DFT results

ScInSe2 (R3m) was studied in SevenNet-0 (machine-learned potential), where its shear modulus (Hill average) equals 14.81 GPa, its Young's modulus (Hill average) equals 39.19 GPa, its elastic constant C11 equals 56.55 GPa, its elastic constant C12 equals 21.90 GPa, its elastic constant C13 equals 26.52 GPa and its elastic constant C33 equals 72.01 GPa. Pd₈NbTi₂ (C2/m) was studied in DFT-LDA (remark: doubtful: it includes the strain energy of another functional's geometry), where its formation energy equals -0.54 eV per atom. Within r2SCAN meta-GGA, the point defect In(Mg) (next to 8 Mg and 4 Sc) in Sc₄Mg₅ (I4/mmm) (dopant: In, 10%) is found to have a lattice constant a of 9.441 Å, a lattice constant c of 4.693 Å, a mean distance from the doped site to its 12 nearest neighbours of 3.158 Å and a change in volume per atom of -1.178 %. SnMo₂V₃ (Cmmm) was studied in mBEEF (remark: doubtful: it includes the strain energy of another functional's geometry), where its formation energy equals -0.11 eV per atom. Within BEEF-vdW, the point defect Ga(In) in InMg₇ (Fm3̄m) (1 of 8 replaced) (remark: doubtful) is found to have a density of states within about 0.4 eV of the Fermi level of 0.422 states/eV per atom. Within BEEF-vdW, a (100)-oriented surface of SnPt₇Sb₂ (I4/mmm) (7.9 Å thick film) is found to have a density of states within about 0.2 eV of the Fermi level of 0.505 states/eV per atom. A neutral La-on-Ba antisite (12-fold site) in Ba3LaFe2O9 (P-3m1) (30-atom cell) was studied in N12 (remark: doubtful: the average over energy may be far from the value at the Fermi level itself, and can even change the other way), where its density of states within about 0.4 eV of the Fermi level equals 0.360 states/eV per atom. Within rVV10, ReMoTaSe₆ (Cm) is found to have a volume of 21.6 Å³ per atom.